Simulation summary

| Compound | Symmetry | Functional | Remark | Result |
|---|---|---|---|---|
| PdNi2Zn | P4/mmm | DFT-r2SCAN | - | D(E) averaged from about 0.2 eV below to about 0.2 eV above EF 0.672 states/eV per atom; spin polarisation near the Fermi level -62.90 %; largest atomic spin magnetic moment 0.675 Bohr magnetons |
| tetragonal CdGeSe2 | P4/mmm | DFT-r2SCAN | - | D(E) averaged from about 0.2 eV below to about 0.2 eV above EF 0.069 states/eV per atom |
| tetragonal Ti2TaPd | P4/mmm | DFT-PBEsol | - | D(E) averaged from about 0.2 eV below to about 0.2 eV above EF 0.824 states/eV per atom; average Fermi velocity 3.956 10⁵ m/s; G_VRH 54.93 GPa; modulus of elasticity (Hill average) 148.5 GPa; elastic constant C11 211.0 GPa; elastic constant C12 167.7 GPa |
| tetragonal LaAgSi | I41md | optB86b-vdW | - | D(E) averaged from about 0.2 eV below to about 0.2 eV above EF 0.803 states/eV per atom |
| monoclinic Sn2HfTe6 | C2/m | r2SCAN+rVV10 | - | D(E) averaged from about 0.2 eV below to about 0.2 eV above EF 0.420 states/eV per atom; G_VRH 11.85 GPa; modulus of elasticity (Hill average) 30.80 GPa; Poisson's ratio (Voigt–Reuss–Hill average) 0.299 |
| tetragonal RhLi2Ga | P4/mmm | DFT-HSE06 | - | D(E) averaged from about 0.2 eV below to about 0.2 eV above EF 0.273 states/eV per atom; average Fermi velocity 7.233 10⁵ m/s |
| L10 NiPd | P4/mmm | TPSS | - | D(E) averaged from about 0.2 eV below to about 0.2 eV above EF 1.519 states/eV per atom; average Fermi velocity 2.855 10⁵ m/s; spin polarisation near the Fermi level -78.96 %; largest atomic spin magnetic moment 0.792 Bohr magnetons |
| tetragonal CoNiAl2 | P4/mmm | OFR2 | - | D(E) averaged from about 0.2 eV below to about 0.2 eV above EF 0.327 states/eV per atom; average Fermi velocity 6.186 10⁵ m/s; spin polarisation near the Fermi level 18.99 %; largest atomic spin magnetic moment 0.787 Bohr magnetons |
| ZrNbRuC | P-6m2 | r2SCAN-L | - | D(E) averaged from about 0.2 eV below to about 0.2 eV above EF 0.638 states/eV per atom |
| Al5N2As2Sb | R3m | DFT-HSE06 | doubtful | D(E) averaged from about 0.2 eV below to about 0.2 eV above EF 0.050 states/eV per atom |
| SmLa2O4Br | P4/mmm | PBEsol+SOC | - | D(E) averaged from about 0.2 eV below to about 0.2 eV above EF 0.804 states/eV per atom; largest atomic spin magnetic moment 4.938 Bohr magnetons; magnitude of the largest atomic orbital magnetic moment 1.823 Bohr magnetons |
| orthorhombic Ca2CuSi | Amm2 | DFT-PBEsol | - | D(E) averaged from about 0.2 eV below to about 0.2 eV above EF 0.532 states/eV per atom; average Fermi velocity 3.815 10⁵ m/s; G_VRH 25.12 GPa; modulus of elasticity (Hill average) 63.99 GPa; orientationally averaged unscreened plasma frequency 3.216 eV; mean ρ0 × λ over crystal directions 22.02 10⁻¹⁶ Ω m² |